Simulation summary

compound; case; theory; remark; E_seg vs. interstitial solute in bulk Ir (E_seg < 0: segregation favored) [eV]
H segregated at the Σ9 (221)[1-10] symmetric tilt grain boundary in fcc Ir; most stable interstitial site, one solute atom per 0.89 nm²; r²SCAN; this method missed its lab check; -0.88